Calculated properties

compound & symmetry & functional & softest optical mode frequency at q = 0 (negative if unstable) [cm-1] \\
\hline
Al$_2$Ga$_2$NSb$_3$ & C2, No. 5 & MACE-MPA-0 (machine-learned potential) & 63.18 \\